Computed values

With DFT-PBEsol, we obtain for 2H-Ag (at 1.5 GPa) a lowest Γ-point phonon frequency excluding acoustic modes (imaginary reported as negative) of 70.65 cm⁻¹, a phonon contribution to the basal-plane electrical resistivity at 300 K of 1.872 μΩ-cm, a 300 K lattice-scattering resistivity along c of 1.831 μΩ-cm, an electron-phonon coupling strength λ of 0.136 and an electronic mean free path at T = 300 K of 46.57 nm. In experiments on Ag (Fm-3m) at ambient pressure, the resistivity is 1.59 μΩ cm (bulk), the resistivity is 1.61 μΩ cm (298 K, high purity) and the electron–phonon coupling constant is 0.1 (empirical, from tunnelling, Tc and specific heat).
With PET-MAD-S 1.6 (machine-learned potential), we obtain for Ti4CN2 (space group I4/mmm) a lowest Γ-point phonon frequency excluding acoustic modes (imaginary reported as negative) of 233.9 cm⁻¹.